Computed values

hexagonal CuLuSi in P6_3mc / HSEsol / density of states within about 0.2 eV of the Fermi level: 0.103 states/eV per atom
monoclinic HfK2PbTe4 in P2/m / BEEF-vdW / lowest optical phonon at the zone centre (negative if imaginary): 28.04 cm⁻¹